Computed values

a vacuum-separated Hf₀.₅Zr₀.₅O₂ (001) slab containing 6 cation planes and constructed from the tetragonal structure (space group P42/nmc) (indexed with a = 3.6 Å, b = 3.6 Å, c = 5.2 Å, alternating Hf/Zr planes, -3% in-plane biaxial strain, unpassivated) was studied in one-shot HSE06 on r2SCAN+rVV10 orbitals and geometries (remark: not checked against measurements), where its surface energy σ (mean of both faces, relative to the equally strained crystal) equals 1.2 J m⁻², its energy above the unstrained bulk P21/c phase equals 540.7 meV per cation and its excess energy of the equally strained parent bulk over the zero-strain bulk monoclinic polymorph (P21/c) equals 238.0 meV per cation.